## CaMoN3 (C2/m)
r2SCAN meta-GGA results
density: 4.23 g/cm³
energy above competing phases: 115 meV/atom
cohesive energy: 5.17 eV/atom

## MgCoF6 (R-3), start: HSE06
G0W0 from HSE06 results
band gap by G0W0 from HSE06: 4.87 eV
least direct gap within one spin by G0W0 from HSE06: 4.88 eV
splitting of the conduction edge between the spins by G0W0 from HSE06: 0.00 eV
splitting of the valence edge between the spins by G0W0 from HSE06: 0.00 eV

## CeHf3O8 (P1)
r2SCAN meta-GGA results
remark: without LO-TO splitting
highest zone-center phonon frequency: 714 cm-1

## LiCo3Ga4 (Pmmm), (001) surface
r2SCAN meta-GGA results
work function: 3.3 eV

## Zr4TaC4 (I4/m)
DFT (PBEsol) results
density: 8.02 g/cm³
states at Fermi level: 0.54 per eV per atom

## 1T-zirconium(IV) telluride
r²SCAN+D4 results
highest plasma frequency of any direction: 1.72 eV
resistivity times mean free path: 99.7 10⁻¹⁶ Ω m²
resistivity times mean free path, along the best axis: 74.8 10⁻¹⁶ Ω m²
resistivity times mean free path, along the worst axis: 299.0 10⁻¹⁶ Ω m²

## monoclinic Ba2BiTaO6
r²SCAN0 results
static dielectric constant: 139

## ordered CdTe0.8Se0.2 (I-4), start: r²SCAN, carriers: electrons
G0W0 from r²SCAN, with spin-orbit coupling where it matters, averaged at 300 K, over all directions results
mean electron mass by G0W0: 0.108 mₑ

## AgAl3As2Te2 (P-4m2)
r²SCAN+rVV10, without spin-orbit coupling, at 300 K results
density-of-states mass of the electrons: 0.71 mₑ
density-of-states mass of the holes: 4.14 mₑ

## Zr2N2S (P63/mmc), start: r²SCAN
G0W0 from r²SCAN results
least direct gap by G0W0 from r2SCAN: 2.59 eV
excess of the least direct gap over the band gap by G0W0 from r2SCAN: 1.09 eV

## Ag2MgGeSe4 (I-4)
r2SCAN meta-GGA results
formation energy: -0.6 eV/atom

## kagome FeSn (P6/mmm)
r2SCAN meta-GGA results
formation energy: 0.1 eV/atom

## LuInO3 (P63cm)
r²SCANh results
formation energy: -2.8 eV/atom

## HfNbN (P4/nmm)
r2SCAN meta-GGA results
ratio of the second-greatest to the greatest of the three principal plasma energies: 1
share of sunlight that a flat surface absorbs: 40 %
transmittance of daylight through a film 200 nm thick: 0.00 %
plasmonic quality −ε1/ε2 at 555 nm: 0.40
reflectance at 555 nm: 51 %
contrast of the reflectance between polarisations at 555 nm: 11 points

## Li6MgSn2 (Pnnm)
r2SCAN meta-GGA results
net magnetic moment: 0.0 μB/atom

## ZnBeGe2N4 (Pc), temperature: 900, bands: hse06, carriers: electrons, doping: 19
perturbation theory (r²SCAN) results
electronic permittivity, as AMSET was given it: 5.2

## Co2Mn3O8 (Pmn21)
r²SCAN+U results
free path beyond which half of the heat is carried at 300 K by the Boltzmann equation in r2SCAN+U: 80.3 nm
share of the heat-carrying phonons' scattering that is by four-phonon collisions at 300 K by the Boltzmann equation in r2SCAN+U: 3.8 %

## Ti3OsB4 (Amm2)
DFT (PBEsol) results
net magnetic moment: 0.0 μB/atom

## NdZnSbO (P4/nmm)
HSE06 hybrid DFT results
remark: 4f levels left out
calculated least direct gap: 0.86 eV

## Mn2V3O8 (P31c), gap: HSE06, wavelength: 202, period: 105, width: 31, height: 157
r²SCAN+U with the gap of HSE06, with independent particles results
film's refractive index n at 202 nm: 1.95
film's extinction coefficient k at 202 nm: 1.01

## calcite lutetium orthoborate, temperature: 300
DFT (PBEsol) results
lattice thermal conductivity in its best direction at 300 K by the Boltzmann equation in PBEsol: 7.99 W/(m K)
mean lattice thermal conductivity with one isotope of each element at 300 K by the Boltzmann equation in PBEsol: 7.74 W/(m K)
share of the heat-carrying phonons' scattering that is by four-phonon collisions at 300 K by the Boltzmann equation in PBEsol: 5.4 %
free path beyond which half of the heat is carried at 300 K by the Boltzmann equation in PBEsol: 44.8 nm
lattice thermal conductivity along a at 300 K by the Boltzmann equation in PBEsol: 7.47 W/(m K)
lattice thermal conductivity along b at 300 K by the Boltzmann equation in PBEsol: 7.47 W/(m K)

## Th6NiC4 (Cmcm)
r2SCAN meta-GGA results
calculated band gap: 0.0 eV

## diiron nickel tetraoxide (P4122), temperature: 300
Boltzmann equation in r²SCAN+U results
mean width of the phonons, as a share of their frequency, at 300 K by the Boltzmann equation in r2SCAN+U: 1.20 %
share of the lattice thermal conductivity that is tunnelling between modes at 300 K by the Boltzmann equation in r2SCAN+U: 3.00 %

## ordered TiIn0.8Al0.2 (P4/mmm)
r²SCAN, from the Fermi surface results
mean plasma frequency: 2.84 eV

## (10-11) Pd3Se8 surface (R-3)
r2SCAN meta-GGA results
surface energy: 0.3 J/m2

## La2GeSi2 (Cmcm)
r²SCAN+rVV10 results
bulk modulus: 76 GPa

## MgHfPd (P4/nmm)
r2SCAN meta-GGA results
density: 9.29 g/cm³
energy above competing phases: -16 meV/atom
cohesive energy: 4.60 eV/atom
states at Fermi level: 0.52 per eV per atom

## SmPd2Ga3 (P6/mmm)
linear response in r²SCAN results
electron-phonon coupling λ in r2SCAN, with any correction for spin-orbit coupling: 0.54

## V7Ir (Im-3m)
r2SCAN meta-GGA results
density: 8.62 g/cm³
energy above competing phases: 12 meV/atom
cohesive energy: 5.28 eV/atom
states at Fermi level: 1.26 per eV per atom

## ordered Cd0.2Zn0.8Se (I-4)
r²SCAN+rVV10 results
density: 5.43 g/cm³
energy above competing phases: 5 meV/atom
cohesive energy: 2.96 eV/atom

## Sr3Cr2S6 (R-3c)
r2SCAN meta-GGA results
density: 3.92 g/cm³
energy above competing phases: 57 meV/atom
cohesive energy: 4.50 eV/atom

## Rb2HgAsBr6 (Fm-3m)
r²SCAN+rVV10 results
bulk modulus: 28 GPa